HSE06 gives trigonal W<sub>5</sub>Mo<sub>4</sub> (P-3m1) (remark: without LO-TO splitting) a highest zone-center phonon of 262 cm⁻¹.

HSE06 predicts that rhombohedral Al<sub>5</sub>Ga<sub>2</sub>As<sub>2</sub>Sb<sub>5</sub> (R3m) (remark: without LO-TO splitting) has a highest zone-center phonon of 365 cm⁻¹.

r²SCAN gives tetragonal In<sub>5</sub>N<sub>4</sub>As (I-4m2) (remark: without LO-TO splitting) a highest zone-center phonon of 528 cm⁻¹.

vdW-DF2 gives tetragonal BAl<sub>4</sub>As<sub>4</sub>Sb (I-4m2) (remark: without LO-TO splitting) a highest zone-center phonon of 514 cm⁻¹.